Crystal; Space group; Functional; Result
In₃GaAl₈As₁₂; Cm, #8; DFT (r2SCAN); "density 4.389 g/cm³; mean distance to the nearest neighbour 2.474 Å; lattice constant a 13.55 Å; lattice constant b 12.26 Å; lattice constant c 7.072 Å; β of the conventional cell 100.1 °"
MAX-phase Zr₂InN; -; hybrid DFT (HSE06); density of states within about 0.4 eV of the Fermi level 0.324 states/eV per atom